Calculated properties

titania(10-11) surface (space group P6_222), 7.8 Å thick film
functional: GGA-PBE
remark: doubtful: it includes the strain energy of another functional's geometry
surface energy γ: 0.31 J m⁻²
expt.: TiO2 (rutile, P42/mnm): mean surface energy 2.2 J/m² (anhydrous surface)

ordered Ga0.2Al0.8P(100) surface (space group I-4m2), 3.9 Å thick film
functional: r²SCAN
remark: doubtful: it includes the strain energy of another functional's geometry
surface energy γ: 0.80 J m⁻²

dhcp palladium(10-10) surface (space group P6_3/mmc), 4.7 Å thick film
functional: RPBE
remark: doubtful: it includes the strain energy of another functional's geometry
surface energy γ: 1.13 J m⁻²
expt.: Pd (fcc, Fm-3m): mean surface energy 2.1 J/m²

simple cubic Ge (space group Pm-3m), (001) surface, 8.1 Å film
functional: r²SCAN
surface energy γ: 0.50 J m⁻²
expt.: Ge (Fd-3m): surface energy 1.06 J/m² ({111} implied)

AuGa(100) surface (space group Pnma), 6.2 Å thick film
functional: GGA-PBE
surface energy γ: 0.69 J m⁻²

Hf2MnCo(110) surface (space group P4/mmm), 4.4 Å thick film
functional: DFT-LDA
remark: doubtful: it includes the strain energy of another functional's geometry
surface energy γ: 2.55 J m⁻²

ordered Hg0.5Mg0.5Te(11-20) surface (space group R3m), 4.6 Å thick film
functional: SevenNet-0+D3(BJ) (machine-learned potential)
surface energy γ: 0.31 J m⁻²

CdHgZnTe3(100) surface (space group Imm2), 4.5 Å thick film
functional: PET-OMAD-S+D3(BJ) (machine-learned potential)
surface energy γ: 0.42 J m⁻²

VPtNi (space group Imm2), (010) surface, 3.7 Å film
functional: GGA-PBE
surface energy γ: 2.66 J m⁻²

ordered Sc0.5Al0.5N(010) surface (space group Pmmn), 6.5 Å thick film
functional: r²SCAN
remark: doubtful: it includes the strain energy of another functional's geometry
surface energy γ: 1.17 J m⁻²

AlBNP(11-20) surface (space group P3m1), 6.3 Å thick film
functional: PET-OMAD-S (machine-learned potential)
surface energy γ: 1.45 J m⁻²

Cd2ZnS2Se(11-20) surface (space group P3m1), 6.2 Å thick film
functional: DFT-LDA
remark: doubtful: it includes the strain energy of another functional's geometry
surface energy γ: 0.48 J m⁻²

AgCoAl(100) surface (space group I4mm), 5.8 Å thick film
functional: GGA-PBE
remark: doubtful: it includes the strain energy of another functional's geometry
surface energy γ: 1.65 J m⁻²

α-zirconium(11-20) surface (space group P6_3/mmc), 8.1 Å thick film
functional: MEAM (force field)
surface energy γ: 2.38 J m⁻²
expt.: Zr (α (hcp), P63/mmc): mean surface energy 1.9 J/m²

hexagonal close-packed aluminum(10-10) surface, 7.4 Å thick film
functional: GGA-PBEsol
surface energy γ: 0.95 J m⁻²
expt.: Al (Fm-3m): mean surface energy 0.98 J/m²

molybdenum digermanide(001) surface (space group Pnma), 17.1 Å thick film
functional: GGA-PBE
remark: doubtful: it includes the strain energy of another functional's geometry
surface energy γ: 2.16 J m⁻²

α-cristobalite silicon dioxide(100) surface, 12.6 Å thick film
functional: r²SCAN
surface energy γ: 2.20 J m⁻²
expt.: SiO2 (amorphous): mean surface energy 0.26 J/m² (296 K, total surface energy (enthalpy), heat of solution)

Au (space group Im-3m), (111) surface, 3.7 Å film
functional: WC
remark: doubtful: it includes the strain energy of another functional's geometry
surface energy γ: 1.31 J m⁻²
expt.: Au (fcc, Fm-3m): mean surface energy 1.4 J/m² (solid surface tension)

HfO2 (space group Pca21), (100) surface, 5.2 Å film
functional: vdW-DF-cx
remark: doubtful: it includes the strain energy of another functional's geometry
surface energy γ: 1.63 J m⁻²

L10 iron platinum(110) surface, 5.7 Å thick film
functional: GGA-PBEsol
surface energy γ: 2.55 J m⁻²

In2PAs (space group R3m), (11-20) surface, 6.4 Å film
functional: PET-OMat-S+D3(BJ) (machine-learned potential)
surface energy γ: 0.74 J m⁻²

Ru2Pt(001) surface (space group Immm), 16.5 Å thick film
functional: DFT-LDA
remark: doubtful: it includes the strain energy of another functional's geometry
surface energy γ: 3.87 J m⁻²

ordered Mg0.75Zn0.25O(11-20) surface (space group P3m1), 8.0 Å thick film
functional: TPSS
remark: doubtful: it includes the strain energy of another functional's geometry
surface energy γ: 1.29 J m⁻²

rutile GeO2 (space group P42/mnm), (001) surface, 7.3 Å film
functional: MACE-MPA-0 (machine-learned potential)
surface energy γ: 1.96 J m⁻²

zinc-blende InSb (space group F-43m), (110) surface, 18.8 Å film
functional: PET-MAD-S 1.6 (machine-learned potential)
surface energy γ: 0.47 J m⁻²

ZrRuN2(11-20) surface (space group R-3m), 8.3 Å thick film
functional: GGA-PBE
surface energy γ: 2.76 J m⁻²

ordered Al0.5Ga0.5As(010) surface (space group Cm), 6.0 Å thick film
functional: rSCAN
remark: doubtful: it includes the strain energy of another functional's geometry
surface energy γ: 0.74 J m⁻²

Sr2HfZrO6 (space group P21/c), (001) surface, 8.8 Å film
functional: r2SCAN+rVV10
remark: doubtful: it includes the strain energy of another functional's geometry
surface energy γ: 1.60 J m⁻²

CsCl-type VFe(110) surface, 8.0 Å thick film
functional: MACE-MPA-0 (machine-learned potential)
surface energy γ: 2.36 J m⁻²

gamma′-Cu3Al(100) surface, 6.3 Å thick film
functional: r²SCAN
surface energy γ: 1.50 J m⁻²

ilmenite LN(0001) surface, 9.4 Å thick film
functional: GGA-PBEsol
surface energy γ: 0.28 J m⁻²

TaWN2 (space group P-6m2), (11-20) surface, 8.7 Å film
functional: GGA-PBE
remark: doubtful: it includes the strain energy of another functional's geometry
surface energy γ: 2.22 J m⁻²